amorphous Al2O3 with 7.2 OH/nm², reaction OH* + BuCCH → C6H9* + H2O (BuCCH = 1-hexyne), surface cell area 1.11 nm², p = 10 Pa
functional: transition-state theory on HSE06-D3(BJ)//r²SCAN+rVV10
remark: r2SCAN+rVV10 missed its lab check on sticking probabilities; includes a surface proton's move; one patch of a glass that a learned potential made; the slab has a lower form
log10 of the net rate per site in s⁻¹, ignoring competing reactions (150 °C): -10.9
log10 of the net rate per site in s⁻¹, ignoring competing reactions (250 °C): -8.4
log10 of the net rate per site in s⁻¹, ignoring competing reactions (350 °C): -6.7
log10 of the net rate per site in s⁻¹, ignoring competing reactions (450 °C): -5.5

α-quartz SiO2(0001) with a geminal silanol density of 9.7 nm⁻², Cl atom (bonded to Mo; one of 4 alike) of intact adsorbed MoOCl4, areal coverage of 0.70 per square nanometer
functional: HSE06 ΔSCF on r²SCAN+rVV10 geometries
remark: not checked against measurements
core-level Cl 2p3/2 binding-energy shift (relative to Cl bonded to Mo in gaseous MoOCl4): -0.87 eV

amorphous InGaZnO4 quenched at 270 K/ps, O atom (bonded to 2 In and 1 Zn; to 2 In and 2 Zn without the defect; 3.79 Å from the defect) at an O vacancy (charge 0; the missing O was bonded to 1 In, 1 Ga and 2 Zn; nearest metals Zn at 1.7 Å, Zn at 1.7 Å, Ga at 1.7 Å, In at 2.4 Å and In at 3.4 Å)
functional: HSE06 on r²SCAN geometries
remark: such values missed their lab check; a learned potential made the glass; includes a lasting rearrangement of the glass
quadrupole coupling C_Q of ¹⁷O: 5.32 MHz

amorphous HfO2 with 6.7 OH/nm², reaction MoCl5 → MoCl4* + Cl* at a full inhibitor layer of aniline (bound by aniline + OH* → C6H6N* + H2O; 4.2 per nm²), less one molecule per cell,, in-plane cell area 1.19 nm²
functional: HSE06-D3(BJ)//r²SCAN+rVV10
remark: not checked against measurements; in the adsorbed product the ligand only bridges to the surface; one patch of a glass that a learned potential made
reaction energy (from the separated reactants to the adsorbed products): -1.53 eV

free-standing (100) slab of tetragonal (P42/nmc) Hf0.5Zr0.5O2 with 8 cation layers, (hkl) in the 3.6 × 3.6 × 5.2 Å cell setting, Hf/Zr ordered in alternate planes, in-plane εxx = εyy = +1.5%, no adsorbates
functional: PBEsol on r²SCAN+rVV10 geometries
remark: not checked against measurements; the film left that phase as it relaxed, and what it became depends on the search
excess energy per surface area (mean of both faces, relative to the equally strained crystal): 1.204 J/m²
energy relative to the bulk monoclinic (P21/c) phase without strain: 481.8 meV per cation
magnitude of the difference between its faces' vacuum levels: 0.00 eV

cubic Al (aluminum) in Fm-3m, No. 225, substitutional Hf (Al site) at the 1/2⟨110⟩ dislocation of edge character, b = 1/2⟨110⟩, line direction ⟨112⟩, slip plane (111), defect spacing of 9.8 Å along the line
functional: RPBE on PBEsol geometries
remark: the same calculation in r2SCAN missed its lab check
binding energy to the dislocation (positive if they attract): 0.15 eV

an O vacancy in amorphous In-Ga-Zn oxide (In:Ga:Zn = 5:1:6), 162-atom sample no. 5, Fermi level at the conduction band minimum, against ½O2
functional: r2SCAN
remark: a learned potential made the glass; not checked against measurements
formation energy at the most stable site (charge +2): 1.86 eV
formation energy at the most stable site (charge 0): 2.83 eV

amorphous indium gallium zinc oxide with an atomic ratio of In:Ga:Zn = 3:1:2, O atom (bonded to 3 In at 2.01 to 2.21 Å), melt-quench model no. 5, without defects
functional: LAK on r²SCAN geometries
remark: such values missed their lab check; a learned potential made the glass
quadrupole coupling C_Q of ¹⁷O: 3.92 MHz

gaseous SiI(OMe)⁺, doublet, cation of: iodo(methoxo)silicon
functional: ωB97X-D3(BJ)
zero-point energy: 1.191 eV
lowest harmonic wavenumber: 58 cm-1
highest harmonic wavenumber: 3217 cm-1

short-circuited Ir(111)/Pca2_1-Hf0.5Zr0.5O2(001)/Ir(111) heterostructure, 8 cation planes thick, ordered alloy, fcc Ir strained to fit the film, abrupt single-domain model, polarization counted from cubic fluorite, at the interface that the polarization points toward
functional: r²SCAN+rVV10
remark: not checked against measurements; the electrode is strained by up to 6.7%; the film reconstructed here
distance from the film's outermost cations to the electrode's first plane: 2.60 Å
buckling of the electrode's first plane: 0.21 Å
Bader charge of the nearer half of the electrode: -2.20 e/nm²
mean Bader charge of the film's outermost O: -1.23 e
greatest height of the film's O beyond its outermost cations: 0.44 Å

gaseous FeBr(CO)3, name: bromotricarbonyliron
functional: ωB97M-V//ωB97X-D3(BJ)
remark: not checked against measurements; a ground state's spin is unsure; spin-contaminated
vertical electron affinity: 1.29 eV

CH3C(CH)O* + O* → CH3C(C)O* + OH* step on the (110) surface of Mo
functional: RPBE//rev-vdW-DF2
activation barrier from the separately adsorbed reactants: 1.29 eV

pre-reaction complex of the gas-phase silylation CuCl + SiH4 → Cu(SiH3) + HCl, in the singlet electronic state
functional: ωB97M-V//ωB97X-D3(BJ)
remark: not checked against measurements
enthalpy at 298 K relative to the separated reactants: -85.1 kJ/mol

acetylacetone (enol) adsorbed on diamond(100)-(2×1), with one H on each dimer atom, not dissociated, surface concentration 0.99E14 cm-2
functional: ωB97M-V//r²SCAN+rVV10
remark: not checked against measurements
adsorption energy (negative if bound): -0.61 eV

wurtzite AlN co-doped with Mg (25% of cation sites) and Ta (12.5% of cation sites), (0001) film, εxx = εyy = +1%, single SQS cell (Al30Mg12Ta6N48), single ferroelectric domain
functional: PBEsol
remark: not checked against measurements
elastic constant C11: 277 GPa
elastic constant C12: 118 GPa
elastic constant C13: 110 GPa
elastic constant C33: 180 GPa
elastic constant C44: 92 GPa

amorphous In-Ga-Zn oxide (In:Ga:Zn = 1:2:1), Ga atom (bonded to 5 O; 3.52 Å from the defect) at interstitial H (charge +1; as a hydroxyl; nearest metals Ga at 2.5 Å, Ga at 2.5 Å, In at 2.6 Å, Ga at 2.9 Å and Ga at 3.3 Å)
functional: r2SCAN
remark: such values missed their lab check; a learned potential made the glass; the sign means little, as η is near 1
quadrupole coupling C_Q of ⁷¹Ga: -9.9 MHz
field-gradient asymmetry η: 0.93

diamond cubic silicon, interstitial Cr (Cr_i), total magnetic moment 5 μB for q = +1 and 4 μB for q = 0
functional: DD-r²SCAN
remark: such values missed their lab check
relaxation energy (charge +1, from the geometry of charge 0): 0.03 eV
Huang Rhys factor (charge +1, from the geometry of charge 0): 1.0
effective phonon energy (charge +1, along the +1/0 configuration coordinate): 29 meV
relaxation energy (charge 0, from the geometry of charge +1): 0.02 eV
Huang Rhys factor (charge 0, from the geometry of charge +1): 0.90
effective phonon energy (charge 0, along the +1/0 configuration coordinate): 26 meV

hcp cobalt, interstitial C (C_i), lowest-energy structure on the migration pathway
functional: PBEsol
local moment on the solute: 0.0 μB
change in the total moment from the defect: -2.9 μB

bare Ru(0001), RuO4 adsorbed on a full inhibitor layer of aniline (bound by aniline → C6H6N* + ½ H2; 1.9 per nm²), 1.57 nm² cell, gas at 10 Pa
functional: transition-state theory on optB88-vdW//r²SCAN+rVV10
remark: not checked against measurements; with estimated vibrations
log10 of the equilibrium fractional coverage by the intact molecule, ignoring reactions (250 °C): 0.0

amorphous indium gallium zinc oxide with an atomic ratio of In:Ga:Zn = 4:1:1, O atom (neighbours In at 2.06 Å (which has 5 O), In at 2.09 Å (5 O), In at 2.11 Å (5 O)), melt-quench model no. 1, without defects, 1 eV smearing, energy calibration from the experimental ZnO peak position
functional: r²SCAN with a full core hole
remark: not checked against measurements; a learned potential made the glass
peak cross-section of the O K-edge absorption (1st of 2 peaks): 0.80 Mb
peak cross-section of the O K-edge absorption (2nd of 2 peaks): 0.72 Mb

cubic Li-Pt compound LiPt7 in Fm-3m, No. 225
functional: RPBE
remark: not checked against measurements
Fermi surface area summed over both spins: 55.9 Å⁻²
mean Fermi velocity: 4.86 ×10⁵ m/s
density of states at the Fermi level: 1.31 states/(eV atom)

single gas-phase pair of neutral Mo and Te atoms, most stable electronic state found, E = 0 for the dissociated atoms
functional: scalar-relativistic PBE0
remark: not checked against measurements
interaction energy (0.8 Å apart): 619.5 eV
interaction energy (0.9 Å apart): 391.3 eV
interaction energy (1 Å apart): 256.8 eV
interaction energy (1.1 Å apart): 171.3 eV
interaction energy (1.2 Å apart): 114.8 eV
interaction energy (1.3 Å apart): 77.16 eV

[Fe(C6H4O2)(H2O)4]⁰(aq), octahedral, quintet, ligand bound by 2 phenolic O; ligand, in any protonation state: catecholate
functional: ωB97M-V/SMD//B3LYP-D4 with no outer waters
lowest Wiberg bond order from Fe to the ligand's phenolic O: 0.25
highest Wiberg bond order from Fe to the ligand's phenolic O: 0.26
lowest Wiberg bond order from Fe to water: 0.12
highest Wiberg bond order from Fe to water: 0.14

bare Ir(111) facet, reaction Cu(acac)2 → Cu(acac)* + acac* (dissociative adsorption), in-plane supercell area 1.02 nm²
functional: r²SCAN+rVV10
remark: not checked against measurements
reaction energy (from the separated reactants to the product): -2.79 eV

the gas-phase dissociative electron attachment e⁻ + Ir(N2) → Ir⁻ + N2
functional: B2GP-PLYP-D3(BJ)//ωB97X-D3(BJ)
remark: not checked against measurements
thermochemical threshold energy at 0 K: -0.41 eV

fragmentation of gaseous AsOBr⁺ to AsBr⁺ and a neutral O atom
functional: ωB97M-V//ωB97X-D3(BJ)
remark: not checked against measurements
dissociation energy at 0 K: 3.34 eV

AlN(0001) with 3/4 ML NH2 and 1/4 ML NH3 on the top-layer Al atoms, reaction N-H* + MoOCl4 → N-MoOCl3* + HCl, surface cell area 1.00 nm², p = 10 Pa
functional: transition-state theory on optB88-vdW//r²SCAN+rVV10
remark: r2SCAN+rVV10 missed its lab check on sticking probabilities; an electron probably moves on adsorption; other bonds change too; the adsorbed by-product has given its proton to another atom; the adsorbed molecule is an ion; the polar slab has an unscreened field
log10 of the net rate per site in s⁻¹, ignoring competing reactions (150 °C): 0.7
log10 of the net rate per site in s⁻¹, ignoring competing reactions (250 °C): 0.3
log10 of the net rate per site in s⁻¹, ignoring competing reactions (350 °C): 0.1
log10 of the net rate per site in s⁻¹, ignoring competing reactions (450 °C): 0.0

InGaZnO4 (R3m) with Zr on 6.25% of the Zn sites (7.7×10²⁰ cm⁻³), crystal with Ga and Zn in separate layers, periodic array of neutral dopants, at the undoped r2SCAN lattice, no spin-orbit coupling
functional: r2SCAN
remark: not checked against measurements
Fermi level above the conduction band edge (undoped host with as many electrons in jellium): 1.423 eV

(10-10)-cut slab of B4 (wurtzite, P63mc) GaN with 6 cationic layers and vacuum on both sides, clean slab
functional: r²SCAN+rVV10
remark: not checked against measurements
mean bond length in cation layer 1 (counted from the surface, mean of both faces): 1.902 Å
mean bond length in cation layer 2 (counted from the surface, mean of both faces): 1.950 Å
mean bond length in cation layer 3 (counted from the surface, mean of both faces): 1.948 Å

Gd- and Ta-codoped o-Hf0.5Zr0.5O2 (Pca2₁), Gd at 3.12% and Ta at 3.12% of the cation sublattice, zero stress, single Hf15Zr15GdTaO64 SQS, homogeneous polarization switching via the tetragonal phase
functional: HSE06 on r²SCAN+rVV10 geometries
remark: not checked against measurements
switching barrier: 54.5 meV per formula unit

hydroxylated anatase TiO2(001) bearing 4.7 terminal OH groups per nm², etch step HCl(g) → Cl (on 1 Ti) + H (on 1 O) (HCl splitting its H-Cl bond, starting over Ti and O), 1.28 nm² slab cell
functional: ωB97M-V//r²SCAN+rVV10
remark: not checked against measurements
adsorption energy before reaction (negative if bound): -0.27 eV
reaction energy (from the separated reactants to the product): -0.43 eV

the reaction Mo(CO)* → Mo* + CO* on Si-terminated Mo5Si3(110)
functional: harmonic transition-state theory on optB88-vdW//rev-vdW-DF2
remark: the same calculation in rev-vdW-DF2 missed its lab check on barriers
log10 of the forward rate constant in s⁻¹ (200 °C): -0.6
log10 of the forward rate constant in s⁻¹ (300 °C): 1.8
log10 of the forward rate constant in s⁻¹ (400 °C): 3.6
log10 of the backward rate constant in s⁻¹ (300 °C, per site at unit coverages): 7.6